How well do first-principles methods describe Co4Ti4Si7 (I4/mmm)?

Lattice constant a. Calculations give 12.51 Å with DFT-PBE. Experiment gives 12.513 Å (V phase, tetragonal, Ti4Ni4Si7 type).

Lattice constant c. Calculations give 4.924 Å with DFT-PBE. Experiment gives 4.934 Å (V phase, tetragonal, Ti4Ni4Si7 type).